DFT results

We ran r2SCAN ΔSCF on r2SCAN+rVV10 geometries on an N atom (bonded to 2 C, and to Al of the surface; one of 2 alike) of intact adsorbed Sn(NMe2)4 on clean Al(111) surface (adsorbed at an areal density of 0.91/nm²) (remark: its lab check passed, but had no case like this; partly dissociated, with a bond stretched by over 18%; at best metastable, as a reacted form is lower) and found that its N 1s core-level binding energy relative to EF (calibrated against one experimental peak) is 397.98 eV.

When an ordered monolayer of the thiol C6H5F9S (R-SH → RS* + H*, R = 1H,1H,2H,2H-perfluorohexyl, H* on a surface anion) on bare rutile SnO2(110) is calculated with r2SCAN+rVV10 on rev-vdW-DF2 geometries (remark: not checked against measurements; sensitive to the slab's thickness; a small difference, which magnifies errors), the incremental reaction energy per added molecule (1.86 → 2.33 nm⁻², negative if exothermic) is -2.6 eV and the incremental reaction energy per added molecule (2.33 → 3.11 nm⁻², negative if exothermic) is -2.3 eV.

We ran HSE06 on the complex formed by a Ti-on-Hf substitution and an Al-on-Zr substitution in ZrHfO₄ (Pc) (polar orthorhombic phase, Hf and Zr in alternate (001) planes, charge 0, spin 1/2, about C1 symmetry, nucleus: Zr with 7 O at 2.03 to 2.30 Å, 3.69 Å from the atom with the most spin) (remark: a lower, rearranged state exists; the sign means little, as η is near 1) and found that its ⁹¹Zr quadrupole coupling constant CQ is 20.5 MHz and its EFG asymmetry (Vxx − Vyy)/Vzz is 0.91.

When the complex formed by Se at a substitutional site and Au at a substitutional site in diamond cubic Si (Fd3̄m) (charge +2, spin 1/2, about Cs symmetry, nucleus: Se with 3 Si at 2.43 Å and 1 Au at 2.71 Å, part of the defect, 4.18 Å from the atom with the most spin) is calculated with HSE06 (remark: the isotropic part lacks core polarization; in a test radical the isotropic part was over 25% off the all-electron value), the ⁷⁷Se A-tensor principal component of least magnitude is -10.3 MHz, the intermediate-magnitude principal value of the ⁷⁷Se hyperfine tensor is -17.8 MHz and the largest-magnitude principal value of the ⁷⁷Se hyperfine tensor is -21.9 MHz.

When the reaction Si2H6* → 2 SiH3* on Si-terminated C54-TiSi2(111) precovered with 3.9 (Cp) per nm² (1.82 nm² cell) is calculated with harmonic transition-state theory on RPBE//rev-vdW-DF2 (remark: the layer has a lower arrangement that the search missed; the reactant is unbound in this method, so this means little), the log10 k_fwd (s⁻¹) at 200 °C is -8.1, the log10 k_fwd (s⁻¹) at 300 °C is -5.0 and the log10 k_fwd (s⁻¹) at 400 °C is -2.7.

We ran RPBE on chlorine substituting for copper at the coincidence interface between Al-terminated θ-CuAl₂(001) and O-terminated α-quartz SiO₂(0001) (areal solute density 1/1.08 nm⁻², commensurate 3:5 surface cells, θ = 15°, ε(SiO₂) = 3.5%, -0.4%) (remark: not checked against measurements; an idealized interface, with no sites tried inside the SiO2; the partner has distorted; a lower structure may exist; the solute relaxes over 1 Å off that site) and found that its segregation energy from its most stable form, off the lattice sites beside an empty Cu site, in bulk CuAl2 (negative if bound) (most stable site) is -2.95 eV.

We ran rev-vdW-DF2 on an antiparallel bilayer of MgBr₂ on HfSe₂ with AbC CbA stacking (stacking listed bottom to top, anions in uppercase, layers strained to a common in-plane lattice constant) (remark: not checked against measurements; sensitive to the choice of valence shells) and found that its energy referenced to the AbC AcB stacking order is 61.12 meV per unit cell and its vertical separation between the closest atomic planes of neighboring layers is 3.754 angstrom.

When the complex formed by an O vacancy and a Ti-on-Hf substitution in ferroelectric orthorhombic HfO₂ (charge +1, spin 1/2, on the O site with 4 Hf at a mean 2.18 Å, about C1 symmetry, nucleus: Hf with 7 O at 2.03 to 2.26 Å, 3.36 Å from the atom with the most spin) is calculated with PBEsol on HSE06 geometries (remark: the electron may be partly the host's own), the integrated spin magnetization in the atom's Voronoi volume is 0.006 electrons.

When the complex formed by S at a substitutional site and Mg at a substitutional site in diamond (C) (charge +1, spin 1/2, about C3v symmetry, nucleus: C with 3 C at 1.47 to 1.59 Å and 1 Mg at 1.82 Å, with the most spin, mean of 3 alike) is calculated with r2SCAN on HSE06 geometries (remark: in a test radical the isotropic part was over 25% off the all-electron value), the isotropic ¹³C hyperfine coupling constant is 40.7 MHz and the axial component b of the carbon-13 hyperfine tensor (A∥ = a + 2b) is 22.3 MHz.

We ran HSE06 on Rh on Mg's site in MgO (Fm-3m) (charge -1, spin 1, about Oh symmetry, nucleus: Rh with 6 O at 2.28 Å, part of the defect and with the most spin) (remark: transition-metal guests' couplings missed their lab check; the orbital term is left out, and may be large) and found that its Fermi contact hyperfine coupling of ¹⁰³Rh is 70.2 MHz and its anisotropic ¹⁰³Rh hyperfine constant b (A∥ = a + 2b) is 0.00 MHz.

When a Sb-on-N substitution in wurtzite AlN (charge +2, spin 1, about Cs symmetry, nucleus: Al with 3 N at 1.85 to 1.86 Å and 1 Sb at 2.44 Å, 2.44 Å from the atom with the most spin) is calculated with PBEsol on HSE06 geometries, the quadrupole coupling constant CQ(²⁷Al) is 10.6 MHz and the integrated spin magnetization in the atom's Voronoi volume is 0.038 electrons.

We ran transition-state theory on r2SCAN+rVV10 on the reaction AsH3(g) + CH3* → AsH2* + CH4(g) (exchange with a surface group; the molecule's H atom bonds to the surface group's C atom, and the rest of the molecule stays on the surface) at a surface Ga atom at the trench's edge on otherwise pristine GaAs(001)-(2×4)β2 (H on an adjacent As, 2.55 nm² surface cell) (remark: not checked against measurements) and found that its log₁₀ of the rate of crossing the barrier from the gas, per free site, in s⁻¹, at p = 1 Torr and T = 400 °C is -2.4, its log₁₀ of the rate of crossing the barrier from the gas, per free site, in s⁻¹, at p = 1 Torr and T = 550 °C is -1.6, its log₁₀ of the rate of crossing the barrier from the gas, per free site, in s⁻¹, at p = 1 Torr and T = 700 °C is -1.0, its log k (base 10, s⁻¹) referenced to the adsorbed state, T = 400 °C is 3.6, its log k (base 10, s⁻¹) referenced to the adsorbed state, T = 550 °C is 5.1 and its log k (base 10, s⁻¹) referenced to the adsorbed state, T = 700 °C is 6.2.